DFT results

η-uranium trioxide, (100) surface, film thickness 7.8 Å; HLE16; ionisation energy: 9.1 eV
Sr2Ti2As2OF2 (I4/mmm), (100) surface, 8.0 Å film; LDA; ionisation energy: 2.7 eV
ordered Mg$_{0.5}$Zn$_{0.5}$S (P3m1, trigonal), (11$\bar{2}$0) surface, film thickness 5.8 Å; HSE06; ionisation energy: 6.9 eV
AuGaTe3 (P-1), (010) surface, 6.4 Å film; PBEsol; ionisation energy: 4.5 eV
α-rubidium telluride (Pnma, orthorhombic), (010) surface, film thickness 11.0 Å; optB88-vdW; ionisation energy: 3.4 eV [experimental value: Rb2Te (phase not stated): ionisation energy = 3.7 eV (photoemission threshold)]
ordered GaSe$_{0.5}$S$_{0.5}$, As$_\text{S}$ defect in a sheet, 1 out of 8; r²SCAN; ionisation energy: 5.9 eV
As$_{4}$Ga$_{5}$N (Imm2, orthorhombic), (100) surface, film thickness 5.8 Å; r2SCAN+SOC; ionisation energy: 5.3 eV
Zr2N2Te (P63/mmc), (11-20) surface, 3.7 Å film; LDA; ionisation energy: 5.5 eV
ZrW2O8, sheet; r²SCAN; ionisation energy: 9.3 eV
Ca$_{2}$CdI$_{6}$ (calcium cadmium iodide) (C2/m, monoclinic), two-dimensional crystal, 3 ML; r2SCAN+D3(BJ)-ATM; ionisation energy: 6.9 eV
BiSbSeTe$_{2}$, two-dimensional crystal; PBEsol (remark: doubtful); ionisation energy: 5.1 eV
MgCdZnTe3 (Imm2), (100) surface, 8.9 Å film; r²SCAN; ionisation energy: 5.7 eV
SnZnS$_{2}$ (tin zinc sulfide) (Cm, monoclinic), two-dimensional crystal, thickness 1 layer; MS-PBEl (remark: doubtful); ionisation energy: 5.9 eV
In$_{3}$NSb$_{2}$ (I$\bar{4}$m2, tetragonal), (100) surface, film thickness 6.3 Å; HISS+SOC; ionisation energy: 4.7 eV
silver aluminate (I$\bar{4}$2d, tetragonal), (110) surface, film thickness 8.7 Å; LDA; ionisation energy: 6.2 eV
CsAuTe (cesium gold telluride) (Pmma, orthorhombic), (001) surface, film thickness 21.8 Å; EV93; ionisation energy: 3.1 eV
cadmium iodide, Zn$_\text{Cd}$ defect in a sheet, 1 out of 16; HSE06; ionisation energy: 7.0 eV
Rb$_{3}$CrH$_{6}$ (rubidium chromium hydride) (Fm$\bar{3}$m, cubic), (110) surface, film thickness 9.3 Å; HSE06; ionisation energy: 5.0 eV
BrRhTe, two-dimensional crystal; mTASK; ionisation energy: 5.4 eV
Br$_{2}$Cl$_{4}$Rb$_{2}$Ti (I4/mmm, tetragonal), (100) surface, film thickness 10.7 Å; PBEsol; ionisation energy: 6.7 eV
Cs2RbScF6, (110) film, about 13 Å thick (on the ordered crystal's own axes), with H for the outermost F; PBEsol; ionisation energy: 4.5 eV
SrTiN2, (100) film, about 10 Å thick, with Hf for the outermost Ti; r²SCAN; ionisation energy: 3.0 eV
CdSeTe$_{4}$Zn$_{4}$ (Imm2, orthorhombic), (100) surface, film thickness 4.3 Å; r2SCAN+D3(BJ); ionisation energy: 5.7 eV
CaMnCl4 (P2/m), 2D form, 1 monolayer; HSE06; ionisation energy: 8.0 eV